Computed values

r²SCAN run on ScGa7Al2O15 in #148 finished: enthalpy of formation = -2.46 eV/atom
r²SCAN run on NdPO4 (neodymium(III) phosphate) in #141 finished: mass per unit volume = 5.05 g/cm³, E_compound − E_competing phases = 19 meV atom⁻¹; vs lab value: NdPO4 (monazite, P21/c): density 5.43 g/cm³ (natural mineral, calculated from cell)